DFT results

* CH2CHCHCH2(ads) → CH2CHCHCH(ads) + H(ads) on the Ru(10-11) surface: harmonic transition-state theory on rev-vdW-DF2 (remark: this method missed its lab check on barriers) log10 of the forward rate constant in s⁻¹ (200 °C) 10.9, log10 of the forward rate constant in s⁻¹ (300 °C) 11.4, log10 of the forward rate constant in s⁻¹ (400 °C) 11.6, log10 of the backward rate constant in s⁻¹ (300 °C, per site at unit coverages) 7.4, log10 of the reaction probability per collision from the gas (300 °C) 0.0
* CHCO(ads) → CHC(ads) + O(ads) on the Ir(211) surface: harmonic transition-state theory on RPBE//rev-vdW-DF2 log10 of the forward rate constant in s⁻¹ (200 °C) -5.0, log10 of the forward rate constant in s⁻¹ (300 °C) -1.8, log10 of the forward rate constant in s⁻¹ (400 °C) 0.5, log10 of the backward rate constant in s⁻¹ (300 °C, per site at unit coverages) -7.7
* RhF6(ads) → RhF5(ads) + F(ads) on the Rh(111) surface: harmonic transition-state theory on optB88-vdW//rev-vdW-DF2 (remark: the same calculation in rev-vdW-DF2 missed its lab check on barriers) log10 of the forward rate constant in s⁻¹ (200 °C) 9.8, log10 of the forward rate constant in s⁻¹ (300 °C) 10.4, log10 of the forward rate constant in s⁻¹ (400 °C) 10.7, log10 of the backward rate constant in s⁻¹ (300 °C, per site at unit coverages) 0.1, log10 of the reaction probability per collision from the gas (300 °C) 0.0
* the reaction CHCHCHCCCHO* → CHCCCHO* + C2H2* on Mo(110): harmonic transition-state theory on rev-vdW-DF2 (remark: this method missed its lab check on barriers) log10 of the forward rate constant in s⁻¹ (200 °C) 9.4, log10 of the forward rate constant in s⁻¹ (300 °C) 10.0, log10 of the forward rate constant in s⁻¹ (400 °C) 10.5, log10 of the backward rate constant in s⁻¹ (300 °C, per site at unit coverages) 0.8
* reaction Mo(N(CH3)2)2* → Mo(CH3NCH2)(N(CH3)2)* + H* on Mo/N-terminated β-Mo2N(001): harmonic transition-state theory on rev-vdW-DF2 (remark: this method missed its lab check on barriers; the barrier may be too low, as DFT didn't follow the whole path) log10 of the forward rate constant in s⁻¹ (200 °C) 8.0, log10 of the forward rate constant in s⁻¹ (300 °C) 8.9, log10 of the forward rate constant in s⁻¹ (400 °C) 9.6, log10 of the backward rate constant in s⁻¹ (300 °C, per site at unit coverages) 4.5